Computed values

Within rev-vdW-DF2, W₂Mo₂STe₇ in Pm (under uniaxial strain of +2% in the [100] direction, other dimensions fixed) is found to have a hole mass (harmonic mean over directions) of 1.896 m_e, an energy relative to the unstrained cell of 3.825 meV/atom and a uniaxial stress, positive in tension of 2.537 GPa.